Relaxed structures from a DFT study of interstitial K in Ge4SeS3 (P-1)

They can include metastable forms and reference structures, such as a clean host or a free molecule. Learned potentials proposed many of the starting structures, and made any amorphous part.

A periodic cell (Ge32KS24Se8, charge +1), relaxed in r2SCAN+rVV10:
65
Lattice="2.3529 -11.3034 -0.0003 -11.5463 -0.0593 -0.0006 -3.515 2.8268 -10.6645" pbc="T T T"
Ge -10.32 -4.655 -9.667
Ge -6.831 -7.593 -9.588
Ge -11.503 1 -9.578
Ge -4.484 -4.637 -9.478
Ge -7.927 -1.877 -9.467
Ge -2.321 -1.663 -9.493
Ge -1.065 -7.481 -9.352
Ge -5.67 1.017 -9.409
S -9.163 -7.988 -9.315
S -10.378 -2.262 -9.26
S -6.824 -5.12 -9.217
S -12.674 -5.048 -9.195
S -3.479 -7.874 -9.137
S -4.652 -2.204 -9.108
S -8.039 0.518 -9.146
S -13.882 0.665 -9.079
S -9.468 -5.227 -7.397
Se -6.312 -7.95 -7.077
S -4.112 -5.056 -7.086
S -10.86 0.505 -7.11
Se -7.495 -2.259 -6.968
Se -1.81 -2.104 -6.985
Ge -10.876 -1.802 -7.02
S -5.212 0.611 -7.043
Se -0.748 -7.695 -6.903
Ge -7.137 -4.775 -6.858
Ge -1.742 -4.656 -6.926
Ge -3.797 -7.498 -6.76
Ge -8.463 0.858 -6.78
Ge -5.009 -1.775 -6.734
Ge -2.884 1.133 -6.693
K -9.306 -7.976 -6.3
Ge -10.904 -4.172 -6.033
Ge -4.101 -9.58 -4.02
Ge -1.868 -6.781 -3.985
Ge -5.251 -3.934 -3.973
Ge -8.836 -1.203 -3.969
Ge -3.045 -1.138 -3.966
Ge -7.563 -6.89 -3.857
Ge -9.849 -9.689 -3.774
Se -5.09 -6.472 -3.752
Se -6.329 -0.816 -3.773
S -1.716 -9.184 -3.703
Se -10.888 -6.46 -3.68
Se -12.077 -0.884 -3.673
S -7.469 -9.29 -3.581
S -8.666 -3.624 -3.588
S -2.876 -3.539 -3.644
Ge -10.995 -3.964 -3.502
S -4.493 -9.273 -1.63
S -2.263 -6.36 -1.583
S -5.704 -3.605 -1.606
S -9.2 -0.831 -1.591
S -3.469 -0.695 -1.606
S 1.189 -9.218 -1.492
S -7.985 -6.462 -1.543
Ge -1.25 -9.585 -1.32
Ge -4.605 -6.864 -1.257
Ge -2.471 -3.958 -1.258
S -0.027 -3.52 -1.272
Ge -5.817 -1.176 -1.278
Ge -6.836 -9.74 -1.165
Ge -10.373 -6.878 -1.158
Ge -8.063 -4.012 -1.228
Ge -11.581 -1.121 -1.135

A periodic cell (Ge32KS24Se8, charge -1), relaxed in r2SCAN+rVV10:
65
Lattice="2.3529 -11.3034 -0.0003 -11.5463 -0.0593 -0.0006 -3.515 2.8268 -10.6645" pbc="T T T"
Ge -10.366 -4.63 -9.838
Ge -6.789 -7.655 -9.562
Ge -2.429 -1.659 -9.552
Ge -11.447 0.914 -9.493
Ge -4.503 -4.638 -9.361
Ge -7.945 -1.906 -9.429
S -9.112 -8.067 -9.318
Ge -1.06 -7.427 -9.325
S -6.854 -5.19 -9.291
S -10.419 -2.233 -9.338
Ge -5.647 1.07 -9.336
S -12.676 -5.029 -9.166
S -3.477 -7.79 -9.095
S -4.762 -2.164 -9.102
S -8.025 0.5 -9.116
S -13.853 0.66 -9.041
S -9.525 -5.235 -7.719
Ge -11.043 -1.89 -7.119
Se -6.284 -8.024 -7.037
S -4.484 -4.894 -7.004
Se -1.907 -2.115 -6.954
S -10.82 0.434 -7.04
S -5.208 0.626 -6.998
Se -0.718 -7.748 -6.884
Ge -7.094 -4.907 -6.91
Se -7.53 -2.346 -6.94
Ge -1.502 -4.64 -6.843
Ge -8.413 0.784 -6.751
Ge -3.838 -7.228 -6.723
Ge -5.041 -1.8 -6.734
Ge -2.847 1.106 -6.662
K -9.281 -7.888 -6.323
Ge -10.688 -4.153 -6.186
Ge -4.084 -9.561 -4.001
Ge -1.871 -6.772 -3.981
Ge -8.802 -1.255 -3.968
Ge -3.018 -1.169 -3.958
Ge -7.575 -6.875 -3.875
Ge -5.236 -3.915 -3.944
Ge -9.837 -9.687 -3.797
Se -6.309 -0.79 -3.757
S -1.707 -9.192 -3.671
Se -5.118 -6.451 -3.715
Se -10.907 -6.441 -3.745
Ge -10.94 -3.895 -3.73
Se -12.067 -0.877 -3.655
S -7.46 -9.283 -3.558
S -8.56 -3.644 -3.58
S -2.854 -3.563 -3.611
S -4.506 -9.274 -1.622
S -8.075 -6.412 -1.594
S -2.205 -6.37 -1.575
S -5.72 -3.594 -1.582
S -9.183 -0.869 -1.6
S -3.443 -0.704 -1.587
S 1.185 -9.186 -1.523
Ge -1.22 -9.589 -1.295
Ge -5.793 -1.175 -1.264
Ge -6.848 -9.769 -1.158
Ge -4.578 -6.87 -1.197
Ge -10.467 -6.815 -1.241
Ge -8.118 -3.959 -1.242
Ge -2.409 -3.963 -1.206
S -0.031 -3.522 -1.198
Ge -11.572 -1.179 -1.104

A periodic cell (Ge32KS24Se8, atomic moments summing to 0.6 μB), relaxed in r2SCAN+rVV10 with forces of up to 0.13 eV/Å left:
65
Lattice="2.3529 -11.3034 -0.0003 -11.5463 -0.0593 -0.0006 -3.515 2.8268 -10.6645" pbc="T T T"
Ge -10.334 -4.644 -9.738
Ge -6.815 -7.612 -9.601
Ge -11.486 0.972 -9.55
Ge -2.356 -1.655 -9.501
Ge -4.478 -4.64 -9.434
Ge -7.914 -1.907 -9.449
Ge -5.652 1.045 -9.385
S -9.144 -8.011 -9.326
Ge -1.057 -7.436 -9.334
S -6.825 -5.15 -9.255
S -10.383 -2.249 -9.296
S -3.473 -7.833 -9.119
S -12.674 -5.023 -9.145
S -4.689 -2.186 -9.107
S -8.017 0.492 -9.139
S -13.87 0.675 -9.049
S -9.455 -5.224 -7.554
Se -6.327 -7.988 -7.08
S -4.25 -4.984 -7.07
Ge -10.92 -1.856 -7.055
S -10.841 0.458 -7.088
Se -7.483 -2.301 -6.952
Se -1.827 -2.08 -6.958
S -5.206 0.623 -7.027
Se -0.755 -7.712 -6.885
Ge -7.073 -4.838 -6.885
Ge -3.848 -7.388 -6.75
Ge -1.623 -4.628 -6.83
Ge -8.441 0.824 -6.784
Ge -5 -1.783 -6.739
Ge -2.872 1.129 -6.658
K -9.302 -7.947 -6.313
Ge -10.748 -4.169 -6.094
Ge -4.096 -9.581 -4.01
Ge -1.88 -6.776 -3.989
Ge -5.255 -3.938 -3.969
Ge -8.836 -1.236 -3.974
Ge -3.032 -1.152 -3.957
Ge -7.592 -6.889 -3.884
Ge -9.85 -9.673 -3.785
Se -6.328 -0.816 -3.77
S -1.714 -9.188 -3.689
Se -5.123 -6.481 -3.748
Se -10.918 -6.436 -3.698
Se -12.073 -0.862 -3.652
S -7.466 -9.292 -3.58
Ge -11.047 -3.897 -3.595
S -8.663 -3.634 -3.569
S -2.883 -3.55 -3.627
S -4.501 -9.273 -1.629
S -8.021 -6.446 -1.577
S -2.244 -6.37 -1.574
S -5.717 -3.599 -1.608
S -9.192 -0.856 -1.595
S -3.467 -0.705 -1.593
S 1.178 -9.209 -1.503
Ge -1.249 -9.594 -1.305
Ge -5.82 -1.179 -1.275
Ge -6.844 -9.762 -1.167
Ge -10.414 -6.855 -1.198
Ge -4.599 -6.864 -1.245
Ge -8.088 -3.996 -1.237
Ge -2.443 -3.967 -1.231
S -0.025 -3.529 -1.233
Ge -11.576 -1.155 -1.108

A periodic cell (Ge32KS24Se8, charge -1), relaxed in r2SCAN+rVV10:
65
Lattice="2.3529 -11.3034 -0.0003 -11.5463 -0.0593 -0.0006 -3.515 2.8268 -10.6645" pbc="T T T"
Ge -6.372 -1.218 -9.937
K -10.183 -5.054 -9.689
Ge -1.56 -7.279 -9.469
Ge -6.839 -7.77 -9.309
Ge -8.194 -2.785 -9.337
Ge -13.499 -1.899 -9.329
Ge -11.465 0.813 -9.288
Ge -5.946 1.193 -9.335
Ge -4.495 -4.77 -9.227
S -11.003 -1.924 -9.193
S -3.905 -7.384 -9.053
S -1.518 -4.942 -9.099
S -13.868 0.504 -9.101
S -9.248 -7.963 -9.018
S -8.38 1.066 -9.035
S -6.957 -4.892 -8.926
S -4.624 -2.226 -8.867
Se -0.703 -7.818 -7
S -5.311 0.654 -7.034
Se -7.734 -2.077 -6.901
Ge -10.899 -1.835 -6.866
S -11.068 0.601 -6.896
Se -6.567 -7.655 -6.771
S -4.123 -4.908 -6.813
Ge -1.723 -4.679 -6.761
Se -1.902 -2.158 -6.791
Ge -2.923 0.969 -6.786
Ge -9.662 -7.559 -6.679
Ge -4.029 -7.311 -6.676
S -9.733 -5.137 -6.729
Ge -8.704 1.048 -6.676
Ge -5.212 -1.719 -6.589
Ge -7.401 -4.643 -6.538
Ge -10.828 -4.205 -4.524
Ge -1.783 -6.995 -4.364
Ge -10.062 -9.669 -3.997
Ge -4.209 -9.586 -4.049
Ge -8.949 -1.277 -4.002
Ge -7.815 -6.82 -3.917
Ge -5.423 -3.87 -3.882
Ge -3.154 -1.156 -3.886
Se -10.897 -6.624 -3.755
S -7.667 -9.267 -3.742
S -1.808 -9.346 -3.747
Se -5.276 -6.399 -3.744
S -8.594 -3.662 -3.683
Se -12.218 -0.879 -3.7
Se -6.471 -0.781 -3.716
S -2.992 -3.591 -3.591
S -2.24 -6.569 -1.867
S 0.074 -3.673 -1.77
S -4.716 -9.24 -1.666
S 1.062 -9.243 -1.587
Ge -2.091 -4.289 -1.599
S -9.348 -0.839 -1.618
Ge -7.168 -9.772 -1.48
S -8.1 -6.452 -1.539
S -5.804 -3.574 -1.502
S -3.575 -0.737 -1.521
Ge -4.586 -6.843 -1.392
Ge -1.34 -9.601 -1.321
Ge -8.191 -4.019 -1.263
Ge -0.167 -1.297 -1.206
Ge -5.943 -1.157 -1.189
Ge 1.036 -6.793 -1.142

A periodic cell (Ge32KS24Se8, charge +1), relaxed in HSE06 with forces of up to 0.10 eV/Å left:
65
Lattice="2.3529 -11.3034 -0.0003 -11.5463 -0.0593 -0.0006 -3.515 2.8268 -10.6645" pbc="T T T"
Ge -6.827 -7.582 -9.59
Ge -10.323 -4.651 -9.644
Ge -11.511 1.013 -9.584
Ge -4.498 -4.636 -9.481
Ge -7.937 -1.865 -9.464
Ge -2.336 -1.659 -9.497
Ge -5.678 1.018 -9.415
S -9.152 -7.979 -9.32
Ge -1.069 -7.487 -9.344
S -10.385 -2.254 -9.272
S -12.678 -5.054 -9.199
S -6.833 -5.111 -9.222
S -8.043 0.528 -9.152
S -3.478 -7.878 -9.131
S -4.662 -2.207 -9.108
S -13.894 0.671 -9.088
S -9.464 -5.183 -7.384
Se -6.311 -7.947 -7.091
S -4.12 -5.062 -7.106
S -10.855 0.507 -7.135
S -5.232 0.613 -7.058
Se -7.507 -2.237 -6.974
Se -1.813 -2.112 -6.995
Ge -10.886 -1.783 -7.048
Se -0.777 -7.706 -6.896
Ge -7.134 -4.751 -6.877
Ge -1.771 -4.673 -6.943
Ge -3.807 -7.497 -6.762
Ge -8.463 0.862 -6.793
Ge -5.023 -1.766 -6.742
Ge -2.91 1.121 -6.715
K -9.334 -7.953 -6.31
Ge -10.925 -4.144 -6.031
Ge -4.086 -9.583 -4.002
Ge -1.866 -6.79 -3.978
Ge -5.233 -3.937 -3.959
Ge -8.827 -1.214 -3.963
Ge -3.036 -1.147 -3.954
Ge -9.838 -9.693 -3.752
Ge -7.552 -6.898 -3.846
Se -6.318 -0.823 -3.767
S -1.709 -9.187 -3.689
Se -10.881 -6.458 -3.665
Se -5.079 -6.48 -3.748
Se -12.067 -0.886 -3.66
S -7.461 -9.296 -3.571
S -8.655 -3.632 -3.574
S -2.87 -3.54 -3.623
Ge -10.972 -3.972 -3.475
S -4.488 -9.276 -1.626
S -2.257 -6.367 -1.586
S -5.688 -3.607 -1.601
S -9.192 -0.836 -1.593
S -3.469 -0.698 -1.604
S 1.189 -9.232 -1.483
S -7.972 -6.468 -1.54
Ge -1.246 -9.593 -1.314
Ge -4.596 -6.867 -1.262
Ge -2.468 -3.97 -1.254
S -0.026 -3.525 -1.269
Ge -5.811 -1.182 -1.282
Ge -6.833 -9.745 -1.186
Ge -10.357 -6.89 -1.161
Ge -8.043 -4.023 -1.228
Ge -11.569 -1.126 -1.139

A periodic cell (Ge32KS24Se8, net moment 1 μB), relaxed in HSE06:
65
Lattice="2.3529 -11.3034 -0.0003 -11.5463 -0.0593 -0.0006 -3.515 2.8268 -10.6645" pbc="T T T"
Ge -10.343 -4.639 -9.726
Ge -6.821 -7.606 -9.601
Ge -11.493 0.977 -9.554
Ge -2.37 -1.659 -9.5
Ge -4.481 -4.651 -9.426
Ge -7.925 -1.886 -9.446
Ge -5.662 1.045 -9.384
S -9.142 -8.012 -9.329
Ge -1.074 -7.44 -9.322
S -6.831 -5.141 -9.267
S -10.385 -2.242 -9.315
S -3.484 -7.841 -9.114
S -12.669 -5.03 -9.139
S -4.695 -2.196 -9.102
S -8.026 0.509 -9.143
S -13.877 0.672 -9.059
S -9.445 -5.198 -7.555
Se -6.319 -7.986 -7.095
S -4.257 -4.988 -7.081
Ge -10.947 -1.837 -7.101
S -10.825 0.458 -7.105
Se -7.49 -2.29 -6.964
Se -1.834 -2.096 -6.96
S -5.223 0.613 -7.04
Se -0.773 -7.724 -6.882
Ge -7.077 -4.825 -6.912
Ge -3.855 -7.374 -6.755
Ge -1.621 -4.638 -6.832
Ge -8.434 0.825 -6.787
Ge -5.011 -1.781 -6.743
Ge -2.897 1.117 -6.685
K -9.335 -7.931 -6.324
Ge -10.731 -4.136 -6.105
Ge -4.084 -9.582 -3.997
Ge -1.871 -6.788 -3.984
Ge -5.239 -3.934 -3.96
Ge -8.823 -1.243 -3.962
Ge -7.572 -6.89 -3.862
Ge -3.026 -1.158 -3.95
Ge -9.846 -9.685 -3.758
Se -6.316 -0.82 -3.766
S -1.712 -9.193 -3.675
Se -5.104 -6.478 -3.743
Se -10.909 -6.431 -3.693
S -7.468 -9.291 -3.568
Ge -11.029 -3.906 -3.568
S -8.655 -3.636 -3.563
S -2.876 -3.547 -3.603
Se -12.068 -0.873 -3.636
S -4.502 -9.272 -1.625
S -8.02 -6.445 -1.571
S -2.24 -6.37 -1.584
S -5.714 -3.604 -1.607
S -9.188 -0.854 -1.596
S -3.465 -0.705 -1.596
S 1.178 -9.212 -1.491
Ge -1.242 -9.596 -1.301
Ge -4.586 -6.862 -1.252
Ge -5.809 -1.188 -1.284
Ge -6.846 -9.764 -1.187
Ge -10.408 -6.857 -1.204
Ge -8.086 -4.001 -1.241
Ge -2.438 -3.972 -1.219
S -0.03 -3.531 -1.214
Ge -11.566 -1.163 -1.109

A periodic cell (Ge32KS24Se8, charge -1), relaxed in HSE06 with forces of up to 0.12 eV/Å left:
65
Lattice="2.3529 -11.3034 -0.0003 -11.5463 -0.0593 -0.0006 -3.515 2.8268 -10.6645" pbc="T T T"
Ge -10.363 -4.633 -9.814
Ge -6.788 -7.64 -9.577
Ge -2.449 -1.647 -9.557
Ge -11.457 0.93 -9.508
Ge -4.511 -4.635 -9.366
S -10.415 -2.23 -9.354
Ge -7.943 -1.897 -9.427
S -9.102 -8.056 -9.324
Ge -1.07 -7.427 -9.315
S -6.859 -5.181 -9.294
Ge -5.658 1.08 -9.345
S -12.662 -5.03 -9.162
S -3.484 -7.783 -9.089
S -4.767 -2.166 -9.1
S -8.025 0.504 -9.123
S -13.86 0.669 -9.039
S -9.515 -5.193 -7.693
Ge -11.056 -1.888 -7.156
Se -6.294 -8.02 -7.058
S -10.81 0.412 -7.07
S -4.487 -4.889 -7.025
Se -1.907 -2.108 -6.953
S -5.229 0.613 -7.017
Se -0.757 -7.757 -6.875
Ge -7.082 -4.889 -6.923
Se -7.528 -2.33 -6.946
Ge -1.51 -4.637 -6.843
Ge -8.411 0.785 -6.768
Ge -3.862 -7.219 -6.727
Ge -5.048 -1.799 -6.739
Ge -2.883 1.095 -6.676
K -9.319 -7.876 -6.335
Ge -10.695 -4.123 -6.187
Ge -4.072 -9.567 -3.987
Ge -1.865 -6.779 -3.974
Ge -8.793 -1.27 -3.964
Ge -7.57 -6.877 -3.869
Ge -5.219 -3.914 -3.934
Ge -3.004 -1.18 -3.943
Ge -9.838 -9.702 -3.771
Se -6.3 -0.799 -3.754
S -1.706 -9.194 -3.654
Se -5.107 -6.458 -3.723
Se -10.896 -6.445 -3.733
Ge -10.916 -3.898 -3.72
S -7.463 -9.286 -3.554
S -8.538 -3.653 -3.584
S -2.853 -3.562 -3.574
Se -12.055 -0.886 -3.627
S -4.507 -9.277 -1.622
S -8.067 -6.413 -1.597
S -2.196 -6.378 -1.573
S -5.71 -3.593 -1.58
S -9.174 -0.881 -1.603
S -3.451 -0.705 -1.583
S 1.176 -9.194 -1.514
Ge -1.224 -9.594 -1.286
Ge -8.105 -3.968 -1.252
Ge -5.793 -1.183 -1.27
Ge -6.852 -9.782 -1.189
Ge -4.558 -6.869 -1.215
Ge -10.454 -6.822 -1.242
Ge -2.403 -3.975 -1.182
S -0.036 -3.525 -1.173
Ge -11.561 -1.188 -1.09

A periodic cell (Ge32KS24Se8, charge -1), relaxed in HSE06:
65
Lattice="2.3529 -11.3034 -0.0003 -11.5463 -0.0593 -0.0006 -3.515 2.8268 -10.6645" pbc="T T T"
Ge -6.369 -1.227 -9.914
K -10.218 -5.052 -9.675
Ge -1.586 -7.283 -9.444
Ge -6.845 -7.765 -9.292
Ge -8.198 -2.785 -9.302
Ge -13.494 -1.897 -9.32
Ge -11.472 0.822 -9.287
Ge -5.966 1.201 -9.333
Ge -4.519 -4.758 -9.217
S -11.03 -1.893 -9.189
S -1.548 -4.948 -9.098
S -13.866 0.501 -9.096
S -9.238 -7.967 -8.986
S -3.926 -7.372 -9.045
S -8.395 1.092 -9.042
S -6.963 -4.872 -8.906
S -4.636 -2.236 -8.856
Se -0.708 -7.815 -6.99
S -5.316 0.642 -7.048
Se -7.73 -2.077 -6.888
Ge -10.918 -1.814 -6.868
S -11.076 0.614 -6.905
Se -6.565 -7.649 -6.767
S -4.135 -4.901 -6.816
Ge -1.742 -4.673 -6.769
Se -1.916 -2.151 -6.792
Ge -2.936 0.961 -6.792
Ge -9.659 -7.566 -6.65
Ge -4.033 -7.301 -6.681
S -9.713 -5.147 -6.705
Ge -8.715 1.054 -6.689
Ge -5.211 -1.725 -6.593
Ge -7.387 -4.635 -6.522
Ge -10.805 -4.219 -4.535
Ge -1.778 -7.004 -4.352
Ge -10.047 -9.672 -3.997
Ge -4.191 -9.592 -4.049
Ge -8.936 -1.291 -4.011
Ge -7.802 -6.828 -3.936
Ge -5.414 -3.874 -3.882
Ge -3.144 -1.159 -3.888
Se -10.892 -6.633 -3.765
S -7.656 -9.266 -3.75
S -1.798 -9.349 -3.744
Se -5.264 -6.408 -3.748
S -8.584 -3.669 -3.693
Se -12.21 -0.881 -3.7
Se -6.461 -0.789 -3.72
S -2.995 -3.588 -3.555
S -2.218 -6.573 -1.875
S 0.062 -3.68 -1.782
S -4.704 -9.241 -1.692
S 1.077 -9.24 -1.6
S -8.109 -6.447 -1.567
Ge -2.091 -4.302 -1.581
S -9.339 -0.839 -1.64
Ge -7.15 -9.778 -1.495
S -5.816 -3.571 -1.521
S -3.574 -0.73 -1.531
Ge -4.563 -6.852 -1.403
Ge -1.319 -9.6 -1.326
Ge -8.194 -4.022 -1.281
Ge 1.043 -6.801 -1.16
Ge -0.157 -1.302 -1.219
Ge -5.938 -1.159 -1.205

A periodic cell (Ge32KS24Se8, charge +1), relaxed in DD-RSH-CAM:
65
Lattice="2.3529 -11.3034 -0.0003 -11.5463 -0.0593 -0.0006 -3.515 2.8268 -10.6645" pbc="T T T"
Ge -10.321 -4.652 -9.655
Ge -6.829 -7.581 -9.601
Ge -11.511 1.015 -9.593
Ge -4.498 -4.637 -9.488
Ge -7.939 -1.867 -9.472
Ge -2.338 -1.66 -9.503
Ge -1.071 -7.485 -9.354
Ge -5.677 1.018 -9.42
S -9.156 -7.975 -9.323
S -10.387 -2.253 -9.273
S -12.679 -5.053 -9.201
S -6.835 -5.112 -9.229
S -8.042 0.527 -9.155
S -3.479 -7.876 -9.131
S -4.666 -2.207 -9.109
S -13.894 0.673 -9.092
S -9.46 -5.196 -7.394
Se -6.313 -7.945 -7.095
S -4.127 -5.059 -7.106
S -10.858 0.513 -7.14
S -5.231 0.612 -7.057
Se -7.51 -2.238 -6.973
Se -1.816 -2.109 -6.991
Ge -10.883 -1.781 -7.043
Se -0.775 -7.7 -6.898
Ge -7.131 -4.757 -6.875
Ge -1.769 -4.675 -6.938
Ge -3.804 -7.494 -6.756
Ge -8.464 0.86 -6.791
Ge -5.022 -1.769 -6.735
Ge -2.907 1.121 -6.711
K -9.333 -7.955 -6.316
Ge -10.917 -4.152 -6.035
Ge -4.089 -9.582 -4.006
Ge -1.867 -6.788 -3.984
Ge -5.236 -3.936 -3.962
Ge -8.832 -1.211 -3.967
Ge -3.037 -1.145 -3.96
Ge -9.839 -9.691 -3.752
Ge -7.554 -6.896 -3.847
Se -6.318 -0.826 -3.767
S -1.71 -9.187 -3.692
Se -10.877 -6.463 -3.664
Se -5.076 -6.483 -3.749
Se -12.064 -0.889 -3.659
S -7.462 -9.296 -3.57
S -8.66 -3.63 -3.571
S -2.871 -3.538 -3.623
Ge -10.976 -3.976 -3.476
S -4.485 -9.276 -1.622
S -2.254 -6.365 -1.583
S -5.686 -3.608 -1.595
S -9.19 -0.836 -1.59
S -3.467 -0.697 -1.603
S 1.189 -9.235 -1.476
S -7.969 -6.468 -1.535
Ge -1.248 -9.59 -1.31
Ge -4.593 -6.866 -1.253
S -0.022 -3.529 -1.263
Ge -5.808 -1.183 -1.272
Ge -6.831 -9.744 -1.177
Ge -8.044 -4.02 -1.219
Ge -2.468 -3.967 -1.247
Ge -10.356 -6.89 -1.149
Ge -11.568 -1.128 -1.127

A periodic cell (Ge32KS24Se8, net moment 1 μB), relaxed in DD-RSH-CAM:
65
Lattice="2.3529 -11.3034 -0.0003 -11.5463 -0.0593 -0.0006 -3.515 2.8268 -10.6645" pbc="T T T"
Ge -10.343 -4.638 -9.734
Ge -6.823 -7.603 -9.611
Ge -11.492 0.979 -9.563
Ge -7.926 -1.886 -9.453
Ge -2.372 -1.66 -9.508
Ge -4.482 -4.65 -9.434
Ge -5.662 1.044 -9.39
S -9.146 -8.007 -9.333
Ge -1.075 -7.44 -9.332
S -6.831 -5.14 -9.271
S -10.387 -2.24 -9.316
S -3.486 -7.84 -9.116
S -12.673 -5.029 -9.146
S -4.7 -2.196 -9.104
S -8.027 0.511 -9.146
S -13.878 0.673 -9.063
S -9.442 -5.207 -7.562
Se -6.321 -7.985 -7.098
S -4.259 -4.984 -7.081
Ge -10.945 -1.834 -7.095
S -10.828 0.465 -7.108
Se -7.494 -2.289 -6.962
Se -1.84 -2.094 -6.957
S -5.221 0.613 -7.039
Se -0.773 -7.719 -6.884
Ge -7.072 -4.83 -6.908
Ge -1.626 -4.641 -6.835
Ge -8.435 0.822 -6.784
Ge -3.851 -7.373 -6.748
Ge -5.01 -1.783 -6.737
Ge -2.893 1.116 -6.68
K -9.335 -7.931 -6.33
Ge -10.73 -4.145 -6.106
Ge -4.086 -9.581 -4.001
Ge -1.873 -6.787 -3.99
Ge -5.242 -3.933 -3.963
Ge -8.828 -1.242 -3.967
Ge -3.028 -1.156 -3.955
Ge -7.573 -6.89 -3.864
Ge -9.847 -9.683 -3.759
Se -6.315 -0.823 -3.765
S -1.712 -9.194 -3.677
Se -5.101 -6.481 -3.743
Se -10.905 -6.435 -3.693
S -7.466 -9.292 -3.568
Ge -11.029 -3.908 -3.566
S -8.657 -3.637 -3.559
S -2.878 -3.546 -3.603
Se -12.065 -0.875 -3.635
S -4.499 -9.272 -1.621
S -8.016 -6.446 -1.566
S -2.236 -6.371 -1.582
S -5.712 -3.605 -1.602
S -9.186 -0.854 -1.594
S -3.463 -0.704 -1.593
S 1.18 -9.216 -1.485
Ge -1.244 -9.593 -1.296
Ge -5.807 -1.188 -1.274
Ge -6.846 -9.762 -1.179
Ge -10.407 -6.859 -1.194
Ge -4.584 -6.861 -1.242
Ge -8.085 -4 -1.231
Ge -2.439 -3.972 -1.214
S -0.026 -3.535 -1.213
Ge -11.565 -1.163 -1.098

A periodic cell (Ge32KS24Se8, charge -1), relaxed in DD-RSH-CAM with forces of up to 0.14 eV/Å left:
65
Lattice="2.3529 -11.3034 -0.0003 -11.5463 -0.0593 -0.0006 -3.515 2.8268 -10.6645" pbc="T T T"
Ge -10.37 -4.623 -9.83
Ge -6.788 -7.643 -9.579
Ge -2.453 -1.647 -9.551
Ge -11.454 0.93 -9.506
Ge -4.512 -4.639 -9.369
S -10.419 -2.222 -9.356
Ge -7.951 -1.894 -9.429
S -9.105 -8.053 -9.326
Ge -1.074 -7.417 -9.325
S -6.86 -5.183 -9.299
Ge -5.656 1.073 -9.345
S -12.677 -5.021 -9.173
S -3.484 -7.789 -9.091
S -4.775 -2.17 -9.098
S -8.028 0.509 -9.122
S -13.857 0.675 -9.044
S -9.513 -5.219 -7.719
Se -6.286 -8.021 -7.055
Ge -11.051 -1.889 -7.146
S -10.807 0.42 -7.068
S -4.485 -4.888 -7.02
Se -1.91 -2.114 -6.953
S -5.223 0.618 -7.012
Se -0.751 -7.761 -6.884
Ge -7.087 -4.895 -6.925
Ge -1.52 -4.644 -6.851
Se -7.528 -2.331 -6.944
Ge -8.407 0.782 -6.757
Ge -3.85 -7.219 -6.722
Ge -5.04 -1.798 -6.731
Ge -2.871 1.088 -6.666
K -9.311 -7.879 -6.342
Ge -10.677 -4.146 -6.187
Ge -4.079 -9.562 -3.994
Ge -1.868 -6.779 -3.98
Ge -8.797 -1.264 -3.966
Ge -3.009 -1.176 -3.953
Ge -7.572 -6.878 -3.87
Ge -5.231 -3.913 -3.943
Ge -9.839 -9.687 -3.78
Se -6.3 -0.796 -3.753
S -1.709 -9.196 -3.657
Se -5.109 -6.457 -3.714
Se -10.898 -6.437 -3.733
Ge -10.926 -3.893 -3.707
S -8.55 -3.651 -3.574
S -2.86 -3.562 -3.58
Se -12.056 -0.875 -3.628
S -7.463 -9.286 -3.549
S -4.503 -9.276 -1.617
S -8.066 -6.409 -1.592
S -2.185 -6.372 -1.575
S -5.709 -3.597 -1.579
S -9.176 -0.878 -1.599
S -3.443 -0.703 -1.585
S 1.179 -9.209 -1.509
Ge -1.224 -9.591 -1.285
Ge -5.786 -1.183 -1.263
Ge -6.845 -9.78 -1.173
Ge -4.552 -6.87 -1.203
Ge -10.453 -6.835 -1.241
Ge -8.107 -3.96 -1.241
Ge -2.408 -3.971 -1.186
S -0.033 -3.535 -1.177
Ge -11.56 -1.194 -1.091

A periodic cell (Ge32KS24Se8, charge -1), relaxed in DD-RSH-CAM with forces of up to 0.12 eV/Å left:
65
Lattice="2.3529 -11.3034 -0.0003 -11.5463 -0.0593 -0.0006 -3.515 2.8268 -10.6645" pbc="T T T"
Ge -6.367 -1.22 -9.914
K -10.215 -5.063 -9.676
Ge -1.58 -7.28 -9.464
Ge -6.846 -7.761 -9.305
Ge -8.218 -2.79 -9.316
Ge -13.505 -1.898 -9.325
Ge -11.468 0.814 -9.289
Ge -5.96 1.218 -9.328
Ge -4.514 -4.766 -9.222
S -11.024 -1.907 -9.191
S -1.543 -4.944 -9.097
S -13.866 0.502 -9.099
S -9.239 -7.975 -8.995
S -3.923 -7.37 -9.048
S -8.391 1.087 -9.039
S -6.966 -4.877 -8.916
S -4.629 -2.239 -8.848
Se -0.713 -7.819 -6.997
S -5.312 0.65 -7.043
Se -7.74 -2.078 -6.89
Ge -10.912 -1.817 -6.866
S -11.072 0.611 -6.9
Se -6.571 -7.651 -6.77
S -4.127 -4.902 -6.815
Ge -1.733 -4.677 -6.762
Se -1.913 -2.154 -6.789
Ge -2.928 0.957 -6.785
Ge -9.661 -7.559 -6.66
Ge -4.035 -7.301 -6.677
S -9.717 -5.14 -6.711
Ge -8.711 1.05 -6.682
Ge -5.217 -1.719 -6.583
Ge -7.388 -4.641 -6.527
Ge -10.814 -4.209 -4.53
Ge -1.774 -7.011 -4.368
Ge -10.054 -9.661 -4
Ge -4.196 -9.588 -4.05
Ge -8.94 -1.295 -4.009
Ge -7.81 -6.836 -3.933
Ge -5.418 -3.871 -3.887
Ge -3.144 -1.157 -3.89
Se -10.891 -6.628 -3.761
S -1.803 -9.354 -3.748
S -7.657 -9.279 -3.747
Se -5.269 -6.409 -3.749
S -8.583 -3.674 -3.69
Se -12.205 -0.871 -3.698
Se -6.464 -0.789 -3.715
S -2.994 -3.59 -3.579
S -2.214 -6.567 -1.887
S 0.069 -3.685 -1.78
S -4.713 -9.242 -1.682
S 1.072 -9.248 -1.593
S -8.098 -6.44 -1.564
Ge -2.092 -4.293 -1.596
S -9.338 -0.828 -1.639
Ge -7.166 -9.766 -1.476
S -5.809 -3.574 -1.517
S -3.568 -0.728 -1.527
Ge -4.559 -6.85 -1.402
Ge -1.328 -9.594 -1.323
Ge -8.193 -4.013 -1.268
Ge -0.153 -1.304 -1.209
Ge -5.932 -1.16 -1.192
Ge 1.049 -6.804 -1.144
